Simulation summary

formula	space group	case	functional	remark	result
VMo4Ge3	C2/c	neutral Ge vacancy (next to 2 Ge and 8 Mo), 32-atom cell, from the pure elements	HSE06	doubtful: it includes the strain energy of another functional's geometry	formation energy E_f 1.26 eV
orthorhombic SnIr2La5	Fmmm	Sn-site Al (Al_Sn), 1-in-4 replacement	vdW-DF-cx	doubtful: it includes the strain energy of another functional's geometry	energy of substitution 1.40 eV
rhombohedral NbHf4CN4	R3m	neutral Hf vacancy (V_Hf) (site 1 of 4), 30-atom supercell, referenced to the pure elements	HSE06	doubtful: it includes the strain energy of another functional's geometry	formation energy E_f 1.98 eV
Pt3Ni5GeSi3	Pm	neutral O interstitial, 24-atom cell	PBEsol+U	-	near-Fermi-level density of states (DOS, window half-width ≈ 0.4 eV) 0.259 states/eV per atom
orthorhombic Al2InNiIr2Ti3	Amm2	neutral Al vacancy (V_Al), 27-atom supercell, referenced to the pure elements	HSE06	doubtful: it includes the strain energy of another functional's geometry	formation energy E_f 3.67 eV
rock-salt NbC	Fm-3m	Pb substituting for Nb, 1 in 16	r2SCAN	-	cell parameter a 4.522 angstrom; ⟨dNN⟩ (dopant site, 6-fold coordination) 2.355 angstrom; volume change per atom 2.741 %
tetragonal CuPt4Ca2Ge3	P-4m2	neutral Pt vacancy (V_Pt) (site 3 of 3), 30-atom host supercell	BEEF-vdW	-	near-Fermi-level density of states (DOS, window half-width ≈ 0.4 eV) 0.486 states/eV per atom
Pt2Mo	-	film, in (001) orientation,, around 12 Å in thickness	r2SCAN	-	work function 5.52 eV
tetragonal NiLaGeN	P4/nmm	-	optB88-vdW	doubtful: it includes the strain energy of another functional's geometry	E_form -1.00 eV atom⁻¹
cubic In7Y	Fm-3m	neutral In on the Y site (In_Y), in the yttrium-rich limit, using a cell of 32 atoms	r2SCAN	-	formation energy E_f 2.51 eV
trigonal PtSrBa (11-20) surface	P3m1	8.8 Å slab	PBEsol	-	specific surface energy 0.59 J/m^2
Pb3SnS2Se2	Pmm2	-	LDA	-	calculated E_gap (HOMO-LUMO) 0.050 eV